Computed values

r²SCAN+rVV10 gives SiH2 on bare alpha-Al2O3(0001) (intact molecule, surface coverage 0.73 nm^-2) (remark: at best metastable, as a reacted form is lower in r2SCAN+rVV10) a shortest bond length between an Si atom of the adsorbate and an Al atom of the surface of 2.32 Å, a shortest bond length between an Si atom of the adsorbate and an O atom of the surface of 1.81 Å and a largest Δd(Si-H) on adsorption of -0.037 Å.

rev-vdW-DF2 predicts that atomic Si adsorbed on Al-terminated Al3Ti(110) has a closest Si(ads)–Al(surf) contact of 2.45 Å.